## Ba1 Br1 Lu1 O6 (P312), at 6 GPa
HSE06 hybrid DFT results
calculated E_gap: 3.03 eV